crystal  symmetry  case  functional  result
RuNbSb  F4̄3m  (210) surface  r²SCAN+rVV10  specific surface energy 2.4 J m⁻²
Hg₃Li  P6₃/mmc  -  r²SCAN  unscreened plasma frequency ωp from the r²SCAN functional 6.57 eV; r2SCAN resistivity of a square wire of width 8 nm at 300 K 34.0 uOhm cm; ρph(77 K) from Ziman's formula with r2SCAN 7.06 uOhm cm; r2SCAN relative temperature coefficient of the electron-phonon resistivity, d(ln ρ)/dT, at 300 K 0.337 % per K; electron transport lifetime τtr at 300 K (Drude model, r2SCAN) 3.8 fs; resistivity anisotropy ρ_max/ρ_min 1.36
Cd3BeTe4  P-43m  -  r²SCAN+rVV10  net magnetization 0.0 μB/atom
In₃PtBa  I4mm  -  r²SCAN  net magnetization 0.0 μB/atom